Computed values

Ti2HfN3 (P4/nmm, no. 129), neutral vacancy on the hafnium sublattice (V_{Hf}), 48-atom supercell | HSE12 | DOS near E_F (about ±0.4 eV) 0.246 states/eV per atom
MoWS2Se2 (P2/m, no. 10), 2D slab, 2-layer | HSE06+D3 | cleaving energy 0.4 J m-2
Cu4BaP2 (C2/m, no. 12) | HSE06 (remark: doubtful: it includes the strain energy of another functional's geometry) | heat of formation -0.5 eV/atom
HgZn2Au2Y2 (C2/m, no. 12) | r2SCAN+SOC | DOS near E_F (about ±0.4 eV) 0.487 states/eV per atom
stannite Cu2ZnSiTe4 (I-42m), Sn substituting for Zn, 1 in 4 | r2SCAN+D3(BJ)-ATM (remark: doubtful: it includes the strain energy of another functional's geometry) | substitution energy E_sub 1.8 eV
(010)-oriented SnKH surface (P2_1/m, no. 11), 13.7 Å thick | HLE16 | calculated E_g 0.4 eV
ZrSOI2 (P-1) | HSE06+D3 | atomic volume 29 Å^3/atom
CdAg2SiS2Se2 (Fmm2, no. 42) | HSE06 | calculated maximum gap around the Fermi energy 1.565 eV | calculated HOMO-LUMO gap 1.565 eV
Ag2SiSeTe2 (Cmc21), (010) surface, 11.1 Å film | HSE06 | calculated minimum vertical band gap 1.640 eV
(110)-oriented AlAg2Y surface (Fm-3m, no. 225), 4.8 Å thick | HISS | DOS near E_F (about ±0.2 eV) 0.342 states/eV per atom
Ti3Ru3Ni2Al2 (Amm2), (010) surface, 6.2 Å film | HSE06 | work function 4.5 eV
Rh4MgSr2As3 (C222, no. 21), gold substitutional on rhodium (Au_{Rh}) (site 2 of 3), 1 of 12 replaced | r2SCAN+SOC (remark: doubtful: it includes the strain energy of another functional's geometry) | substitution energy E_sub 1.3 eV
Ni12Sc2P7 (P-6, no. 174), neutral vacancy on the phosphorus sublattice (V_{P}) (3-fold site), 42-atom supercell | HSE06 | DOS near E_F (about ±0.4 eV) 0.389 states/eV per atom
GaAgO2 (I-42d, no. 122) | HSE06 | heat of formation -1.3 eV/atom
(110)-oriented Zn2RhTi3 surface (P4mm, no. 99), 4.4 Å thick | HSE06 | DOS near E_F (about ±0.2 eV) 0.653 states/eV per atom
(001)-oriented ZrB12 surface (Fm-3m, no. 225), 11.0 Å thick | HSE06 (remark: doubtful: it includes the strain energy of another functional's geometry) | surface energy σ 4.2 J m-2